OFR2 predicts that the lead tin oxide PbSnO$_{3}$ (space group C2/m) (at 6 GPa) (remark: doubtful: it includes the strain energy of another functional's geometry) has an enthalpy with the Fd$\bar{3}$m phase taken as zero of -87.97 meV per atom.